Calculated properties

* orthorhombic HfSnO4 (space group Cmmm, No. 65), under biaxial strain of +3% in the (001) plane, other dimensions fixed: PBEsol (remark: without LO-TO splitting) top zone-centre optical mode 691 1/cm
* tetragonal GeS2 (space group I-42d): PBE+D3(BJ) theoretical band gap E_g 2.23 eV; vs measured: GeS2 (amorphous, glass): optical gap 3.2 eV (approximate)
* cubic FeCoTi4O8 (space group F-43m, No. 216): PBE net spin moment 0.27 μB/atom
* monoclinic W4S3Se5 (space group Cm, No. 8), Cm ordering, 50% unlike pairs: PET-OMat-S (machine-learned potential) (remark: doubtful: it includes the strain energy of another functional's geometry) enthalpy of formation -0.64 eV atom⁻¹
* PbGeSi4N8 (space group Pm): GFN1-xTB (tight binding) average electron effective mass 1.56 m0
* GePb5C5Sn (space group Cm), +3% biaxial strain in the (001) plane, other dimensions held: PET-OMAD-S (machine-learned potential) E(ε) − E(0) 20.44 meV per atom, mean in-plane stress σ_∥ (positive = tensile) 5.194 GPa
* K2Li8TaNbO10 (space group P1), +1.6% biaxial strain in the (010) plane: HSE06 theoretical minimum direct band gap 5.713 eV
* trigonal WRuN2 (space group P3m1, No. 156): PBE density of electronic states g(E) within roughly 0.4 eV on either side of the Fermi level 0.534 states/eV per atom
* CuPt-ordered In2PAs, +2% equibiaxial strain in (0001): optB86b-vdW volume per atom 28.2 Å³ per atom
* hexagonal CaMnN2 (space group P63/mmc, No. 194), spin-unpolarized: rSCAN (remark: doubtful: it includes the strain energy of another functional's geometry) total energy relative to the ferromagnetically initialized calculation 1649 meV per Mn atom
* orthorhombic TaW2SnSe8 (space group Pmm2, No. 25): optB88-vdW density of electronic states g(E) within roughly 0.4 eV on either side of the Fermi level 0.434 states/eV per atom
* rhombohedral AgTaS3 (space group R3c, No. 161): r2SCAN theoretical band gap E_g 0.83 eV
* CsZnBr3 (space group P63/mmc): HSE06@PBE theoretical minimum direct band gap 4.562 eV
* GaS, sheet, +1.6% uniaxial strain along a shortest lattice vector: HSE06@PBE ionization energy 6.73 eV
* orthorhombic Fe2PtNi5 (space group Pmmm, No. 47), -2% equibiaxial strain in (001): PBE volume per atom 11.6 Å³ per atom
* cubic ScCo3C (space group Pm-3m, No. 221): PBEsol (remark: doubtful: it includes the strain energy of another functional's geometry) enthalpy of formation -0.35 eV atom⁻¹